crystal & symmetry & system & theory & result \\
\hline
MoC & P-6m2 & Mg on Mo's site & r2SCAN & Bader charge on Mg 1.66 e; local magnetic moment on Mg 0 μB; V$_{rel}$ 1.6 Å3; shortest magnesium-carbon distance 2.30 Å; shortest magnesium-molybdenum distance 2.77 Å \\
Ta$_{2}$C & P$\bar{3}$m1 & interstitial magnesium diffusion & r2SCAN & Bader charge on Mg in the most stable configuration 1.37 e; magnetic moment of the magnesium atom in the minimum-energy configuration 0 μB; defect relaxation volume in the ground state 17.8 Å3; d$_{min}$(Mg-Ta) in the lowest-energy configuration 2.39 Å; d$_{min}$(Mg-C) in the lowest-energy configuration 2.45 Å \\